Computed values

Crystal, Space group, Method, Calculated band gap [eV], experiment
Cs2Cd3Te4, Ibam, HSE06 hybrid DFT, 2.49, "band gap 2.45 eV (single crystal, direct, undoped)"